First-principles data

When the point defect V_O in m-ZrO2 (charge +1, spin 1/2, on the O site with 3 Zr at a mean 2.09 Å, about C1 symmetry, nucleus: Zr with 6 O at 2.04 to 2.26 Å, 3.47 Å from the atom with the most spin) is calculated with r2SCAN on HSE06 geometries (remark: not checked against measurements), the ⁹¹Zr quadrupole coupling constant CQ is -44.0 MHz. We ran DD-PBE0 on HSE06 geometries on the point defect Cu_Hf in ZrHfO4 (No. 7) (polar orthorhombic phase, Hf and Zr in alternate (001) planes, charge 0, spin 3/2, about C1 symmetry, nucleus: Zr with 7 O at 2.03 to 2.29 Å, 3.62 Å from the atom with the most spin) (remark: not checked against measurements; a lower, rearranged state exists; the sign means little, as η is near 1) and found that its ⁹¹Zr quadrupole coupling constant CQ is -20.5 MHz.